Calculated properties

At the DFT-PBE level, ZnCdNi4O8 (space group I-4m2, no. 119) shows a formation energy of -0.91 eV/atom. According to DFT-r2SCAN, MoNbN (space group P3m1) (remark: doubtful: it includes the strain energy of another functional's geometry) has a formation energy of -0.53 eV/atom. At the DFT (LDA) level, AgLi (space group P4/mmm, no. 123) shows a formation energy of -0.22 eV/atom. At the optB88-vdW level, Pt5Te4 (space group P21/c, no. 14) (remark: doubtful: it includes the strain energy of another functional's geometry) shows a formation energy of -0.13 eV/atom. At the DFT-PBEsol level, pyrite-type CdS2 (space group Pa-3) shows a formation energy of -0.37 eV/atom. At the rev-vdW-DF2 level, Ge7SiC8 (space group P3m1, no. 156) shows a formation energy of 0.66 eV/atom. At the DFT-PBE level, Sm2Co18Si4C3 (space group C2/m, no. 12) shows a formation energy of -0.28 eV/atom. According to DFT-PBEsol, Na2ReCl6 (space group Fm-3m, no. 225) has a formation energy of -1.12 eV/atom. According to DFT-PBEsol, ZrGePbO6 (space group P2, no. 3) has a formation energy of -1.79 eV/atom. At the DFT-r2SCAN level, SnSi5C6 (space group P3m1, no. 156) shows a formation energy of -0.07 eV/atom. At the DFT-PBE level, La2MnSn4 (space group Cmmm, no. 65) shows a formation energy of -0.33 eV/atom. At the DFT-r2SCAN level, RuWO5 (space group Amm2, no. 38) (remark: doubtful: it includes the strain energy of another functional's geometry) shows a formation energy of -1.68 eV/atom.